First-principles data

When an O atom (bonded to 1 Ga and 3 Zn; 3.48 Å from the defect) at an O vacancy holding one H (charge +1; as H on metal; the missing O was bonded to 3 In and 1 Zn; nearest metals Zn at 2.0 Å, In at 2.0 Å, In at 2.7 Å, In at 3.1 Å and Ga at 3.3 Å) in InGaZnO4 quenched into the amorphous state at 3 K ps⁻¹ is calculated with r2SCAN meta-GGA (remark: not checked against measurements; a learned potential made the glass; without the cell's charged background, about 0.2 eV higher per unit of positive charge; with the core hole its sign may differ), the initial-state contribution to the O 1s binding energy shift from the average over O atoms in the defect-free film is -0.24 eV and the initial-state O 1s core-level binding energy shift relative to the same atom in the defect-free structure is 0.03 eV.